{"formula": "Pt-Al compound Pt3Al", "sg": "No. 187", "xc": "DFT-r2SCAN", "resistivity times mean free path, ρλ (along c) [10⁻¹⁶ Ω m²]": 17.91}
{"formula": "Sr-Mg-Ag compound SrMgAg", "sg": "No. 139", "xc": "DFT-r2SCAN", "resistivity times mean free path, ρλ (along c) [10⁻¹⁶ Ω m²]": 24.79}
{"formula": "Ag-Ni-Al compound Ag2NiAl3", "sg": "No. 123", "case": "on the lattice of Rh2NiAl3", "xc": "DFT-r2SCAN", "resistivity times mean free path, ρλ (along c) [10⁻¹⁶ Ω m²]": 14.92}
{"formula": "yttrium ruthenium silicide YRuSi", "sg": "No. 129", "case": "on the lattice of YNiSi", "xc": "DFT-PBEsol", "resistivity times mean free path, ρλ (along c) [10⁻¹⁶ Ω m²]": 14.54}
{"formula": "CaLa3", "sg": "P-6m2", "case": "on the lattice of CaY3", "xc": "DFT-PBEsol", "resistivity times mean free path, ρλ (along c) [10⁻¹⁶ Ω m²]": 32.39}
{"formula": "Ag-Cu-Al compound AgCu3Al2", "sg": "No. 156", "xc": "DFT-PBEsol", "resistivity times mean free path, ρλ (along c) [10⁻¹⁶ Ω m²]": 9.652}
{"formula": "Y3N2", "sg": "P-3m1", "xc": "DFT-r2SCAN", "resistivity times mean free path, ρλ (along c) [10⁻¹⁶ Ω m²]": 110.5}
{"formula": "TaZn", "sg": "P4/mmm", "xc": "r2SCAN+SOC", "resistivity times mean free path, ρλ (along c) [10⁻¹⁶ Ω m²]": 22.89}
{"formula": "Rh-Ni-Al compound Rh2NiAl3", "sg": "No. 123", "xc": "DFT-r2SCAN", "resistivity times mean free path, ρλ (along c) [10⁻¹⁶ Ω m²]": 11.96}
{"formula": "WC-type MoP", "xc": "DFT-r2SCAN", "resistivity times mean free path, ρλ (along c) [10⁻¹⁶ Ω m²]": 9.185}
{"formula": "Au-In compound Au2In3", "sg": "No. 164", "case": "on the lattice of Ir2In3", "xc": "DFT-PBEsol", "resistivity times mean free path, ρλ (along c) [10⁻¹⁶ Ω m²]": 10.32}
{"formula": "NiRh2Ga3", "sg": "P4/mmm", "xc": "DFT-r2SCAN", "remark": "doubtful: two programs disagree under PBEsol", "resistivity times mean free path, ρλ (along c) [10⁻¹⁶ Ω m²]": 15.91}
{"formula": "gold boride AuB3", "sg": "No. 187", "case": "on the lattice of IrB3", "xc": "DFT-PBEsol", "resistivity times mean free path, ρλ (along c) [10⁻¹⁶ Ω m²]": 23.23}
{"formula": "ZrTiC2", "sg": "P4/mmm", "xc": "DFT-r2SCAN", "resistivity times mean free path, ρλ (along c) [10⁻¹⁶ Ω m²]": 26.62}
{"formula": "ZrVW", "sg": "P4/nmm", "case": "on the lattice of TiVW", "xc": "DFT-r2SCAN", "resistivity times mean free path, ρλ (along c) [10⁻¹⁶ Ω m²]": 12.12}
{"formula": "LaYSeTe", "sg": "R3m", "xc": "DFT-r2SCAN", "remark": "doubtful", "resistivity times mean free path, ρλ (along c) [10⁻¹⁶ Ω m²]": 84.56}